Computed values

Calculations on Bi2Sb2Se3Te3 in Pm with PET-MAD-S 1.6+D3(BJ) (machine-learned potential) yield a formation enthalpy of -0.29 eV atom⁻¹.
Experiment gives SiO2 (phase not stated) a formation enthalpy of -910.9 kJ/mol (298 K). Calculations on SiO2 in I41/amd with GGA-PBEsol yield a formation enthalpy of -2.76 eV atom⁻¹.